Calculated properties

detailed balance with unit sticking on optB88-vdW//rev-vdW-DF2 gives adsorbed CO on Al-terminated Al3Ti(110) (remark: the same calculation in rev-vdW-DF2 missed its lab check on binding energies) a log10 of the desorption rate constant in s⁻¹ (200 °C) of 3.2, a log10 of the desorption rate constant in s⁻¹ (300 °C) of 5.4 and a log10 of the desorption rate constant in s⁻¹ (400 °C) of 6.8.
harmonic transition-state theory on r2SCAN+rVV10//rev-vdW-DF2 predicts that AlClI(a) → AlI(a) + Cl(a) on the Al-terminated (110) face of Al3Ta (remark: the same calculation in rev-vdW-DF2 missed its lab check on barriers) has a log10 of the forward rate constant in s⁻¹ (200 °C) of 5.9, a log10 of the forward rate constant in s⁻¹ (300 °C) of 7.0 and a log10 of the forward rate constant in s⁻¹ (400 °C) of 7.8.
optB88-vdW predicts that TaF5 adsorbed on bare C54-TiSi2(001) (coverage 0.64 per nm², reacted: split into TaF4 (on Si and Ti) and F (on Ti), 1 Ta-F bond opened) (remark: not checked against measurements; the thin slab distorts; counts from the monomer, though the vapour can be largely dimers; the surface is metastable, as it has a lower form; other products may be lower) has a reactive adsorption energy from the gas (negative if exothermic) of -3.53 eV.
RPBE ΔSCF on r2SCAN+rVV10 geometries gives a C atom (in C4F5; bonded to 2 C and F) of reacted hexafluorobutadiene (split into C4F5 (on Ti) and F (on Ti)) on clean TiN(100) surface (coverage = 0.86/nm2) (remark: not checked against measurements; other products may be lower) a core-level C 1s binding-energy shift (relative to C bonded to 2 C and F in gaseous C4F6, after adding the adsorbate-free surface's work function) of -4.07 eV.